DFT (PBEsol) gives ScNiCr$_2$O$_6$ in R3 (-1.2% strain applied along the [11$\bar{2}$0] axis) a near-Fermi-level density of states (DOS, window half-width ≈ 0.2 eV) of 0.499 states/eV per atom, a spin polarisation in the vicinity of the Fermi level of 99.95 %, a highest spin moment of any atom of 2.427 μ_B, a strain energy of 0.991 meV/atom and a uniaxial stress (+ tensile, − compressive) of -2.626 GPa.
TASK gives PtV$_2$S$_6$ in C2/m a near-Fermi-level density of states (DOS, window half-width ≈ 0.2 eV) of 0.159 states/eV per atom.
DFT (PBEsol) gives Au$_2$NiSn in P4/mmm a near-Fermi-level density of states (DOS, window half-width ≈ 0.2 eV) of 0.614 states/eV per atom.
DFT (r2SCAN) gives FeV$_2$InN in P4/mmm (cell parameters taken from FeCo$_2$InN) a near-Fermi-level density of states (DOS, window half-width ≈ 0.2 eV) of 0.664 states/eV per atom, a spin polarisation in the vicinity of the Fermi level of -32.73 %, a modulus of rigidity (Hill average) of 113.4 GPa, an isotropic Young's modulus in the Voigt–Reuss–Hill (VRH) scheme of 299.6 GPa, an elastic stiffness constant C$_{11}$ of 465.3 GPa and an elastic stiffness constant C$_{12}$ of 212.6 GPa.
vdW-DF predicts that SrPdAgAsSb in P4/nmm has a near-Fermi-level density of states (DOS, window half-width ≈ 0.2 eV) of 0.428 states/eV per atom.
DFT (r2SCAN) predicts that Hf$_4$MnRh$_3$ in P4/mmm (+2.4% strain applied along the [110] axis) has a near-Fermi-level density of states (DOS, window half-width ≈ 0.2 eV) of 0.542 states/eV per atom, a strain energy of 5.374 meV/atom and a uniaxial stress (+ tensile, − compressive) of 4.209 GPa.
hybrid DFT (HSE06) predicts that ZrNi$_3$Ge$_2$Si$_2$ in Pm (sheared by +5.4% between the [010] and [100] axes) has a near-Fermi-level density of states (DOS, window half-width ≈ 0.2 eV) of 0.255 states/eV per atom, a strain energy of 8.108 meV/atom and a shear stress τ of 3.345 GPa.
LAK predicts that HfNi2Si2 in I4/mmm (+1.5% uniaxial strain along [100], other dimensions held) has a near-Fermi-level density of states (DOS, window half-width ≈ 0.2 eV) of 0.489 states/eV per atom.
DFT (LDA) predicts that TaMoRu3Co3 in P-4m2 (+1.5% shear strain between [100] and [001]) has a near-Fermi-level density of states (DOS, window half-width ≈ 0.2 eV) of 0.918 states/eV per atom, a strain energy of 1.886 meV/atom and a shear stress τ of 3.115 GPa.
vdW-DF-cx gives Ca$_2$RuIrO$_6$ in C2/m a near-Fermi-level density of states (DOS, window half-width ≈ 0.2 eV) of 0.675 states/eV per atom, a spin polarisation in the vicinity of the Fermi level of -1.52 % and a highest spin moment of any atom of 0.184 μ_B.
vdW-DF-C09 predicts that RbIrAsO$_6$ in P312 has a near-Fermi-level density of states (DOS, window half-width ≈ 0.2 eV) of 0.631 states/eV per atom, a spin polarisation in the vicinity of the Fermi level of 31.87 % and a highest spin moment of any atom of 0.560 μ_B.
BEEF-vdW predicts that NbRuCoPt in Pmmm (+3% (001) biaxial strain, out-of-plane dimension fixed) has a near-Fermi-level density of states (DOS, window half-width ≈ 0.2 eV) of 0.936 states/eV per atom, a ⟨v$_F$⟩ of 3.107 10⁵ m/s, a strain energy of 40.59 meV/atom and a mean in-plane stress (negative in compression) of 14.21 GPa.
rev-vdW-DF2 gives TaPt$_2$S$_2$Se$_4$ in P3m1 (+2% axial strain along [11$\bar{2}$0] at fixed cross-section) a near-Fermi-level density of states (DOS, window half-width ≈ 0.2 eV) of 0.293 states/eV per atom, a strain energy of 3.605 meV/atom and a uniaxial stress (+ tensile, − compressive) of 2.743 GPa.
SCAN predicts that Hf5Bi4 in I4/m has a near-Fermi-level density of states (DOS, window half-width ≈ 0.2 eV) of 0.969 states/eV per atom.
BLYP gives MgCu$_2$WN$_4$ in I$\bar{4}$2m (+1.5% strain applied along the [100] axis) a near-Fermi-level density of states (DOS, window half-width ≈ 0.2 eV) of 0.687 states/eV per atom.
OFR2 gives Co3Al2 in P4/mmm a near-Fermi-level density of states (DOS, window half-width ≈ 0.2 eV) of 0.588 states/eV per atom, a spin polarisation in the vicinity of the Fermi level of -22.01 % and a highest spin moment of any atom of 1.875 μ_B.
hybrid DFT (HSE06) predicts that Hf$_2$Zr$_4$RuSn$_2$ in Amm2 has a near-Fermi-level density of states (DOS, window half-width ≈ 0.2 eV) of 0.727 states/eV per atom.
DFT (r2SCAN) predicts that Ta$_2$Ni$_2$Al in P4/mbm has a near-Fermi-level density of states (DOS, window half-width ≈ 0.2 eV) of 0.539 states/eV per atom.
DFT (LDA) gives W3SeS in Cmcm (on the lattice of Nb3SeS) (remark: doubtful) a near-Fermi-level density of states (DOS, window half-width ≈ 0.2 eV) of 0.920 states/eV per atom.
DFT (r2SCAN) predicts that V$_2$MoCrN$_4$ in P$\bar{6}$m2 has a near-Fermi-level density of states (DOS, window half-width ≈ 0.2 eV) of 0.478 states/eV per atom.
DFT (PBEsol) gives Y$_5$C in R$\bar{3}$m (+2.4% strain applied along the [1$\bar{1}$00] axis) a near-Fermi-level density of states (DOS, window half-width ≈ 0.2 eV) of 1.105 states/eV per atom, a strain energy of 4.017 meV/atom and a uniaxial stress (+ tensile, − compressive) of 2.103 GPa.
EV93 gives AgHg$_5$Cu in I4mm a near-Fermi-level density of states (DOS, window half-width ≈ 0.2 eV) of 0.322 states/eV per atom.
hybrid DFT (HSE06) gives Ni$_3$Pd$_2$CuSn$_2$ in Pm a near-Fermi-level density of states (DOS, window half-width ≈ 0.2 eV) of 0.369 states/eV per atom.
DFT (PBEsol) gives Sc2TiO in P63/mmc (-1% biaxial strain in the (0001) plane) a near-Fermi-level density of states (DOS, window half-width ≈ 0.2 eV) of 0.844 states/eV per atom, a strain energy of 2.771 meV/atom and a mean in-plane stress (negative in compression) of -2.722 GPa.
BLYP gives W$_2$Ru$_7$Ni in P3m1 a near-Fermi-level density of states (DOS, window half-width ≈ 0.2 eV) of 0.924 states/eV per atom.
DFT (PBEsol) gives TiCo$_2$As$_2$ in P$\bar{3}$m1 (+1% strain applied along the [1$\bar{1}$00] axis) a near-Fermi-level density of states (DOS, window half-width ≈ 0.2 eV) of 0.812 states/eV per atom, a strain energy of 0.581 meV/atom and a uniaxial stress (+ tensile, − compressive) of 1.405 GPa.
hybrid DFT (HSE06) predicts that UCu2Ge2 in I4/mmm has a near-Fermi-level density of states (DOS, window half-width ≈ 0.2 eV) of 0.271 states/eV per atom, a spin polarisation in the vicinity of the Fermi level of 44.98 % and a highest spin moment of any atom of 2.475 μ_B. When UCu2Ge2 (I4/mmm) is measured, the ordered moment is 1.6 μB (ThCr2Si2 type, for U).
TASK predicts that ScRuCuSn in F$\bar{4}$3m (cell parameters taken from ScCoCuSn) has a near-Fermi-level density of states (DOS, window half-width ≈ 0.2 eV) of 0.574 states/eV per atom and a ⟨v$_F$⟩ of 4.962 10⁵ m/s.
DFT (PBEsol) predicts that Ti$_2$Co$_3$Ag$_2$ in R3m has a near-Fermi-level density of states (DOS, window half-width ≈ 0.2 eV) of 1.166 states/eV per atom and a highest spin moment of any atom of 1.808 μ_B.
r2SCAN-L predicts that Ta5Cr4 in I4/mmm (-3% biaxial strain in the (110) plane) has a near-Fermi-level density of states (DOS, window half-width ≈ 0.2 eV) of 0.791 states/eV per atom.
DFT (PBEsol) predicts that W$_4$Ru$_3$Ir in Fmm2 has a near-Fermi-level density of states (DOS, window half-width ≈ 0.2 eV) of 0.964 states/eV per atom.
DFT (PBEsol) predicts that HfNb$_2$MoC$_4$ in C2/m (-0.75% strain applied along the [001] axis) has a near-Fermi-level density of states (DOS, window half-width ≈ 0.2 eV) of 0.414 states/eV per atom, a strain energy of 0.866 meV/atom and a uniaxial stress (+ tensile, − compressive) of -3.277 GPa.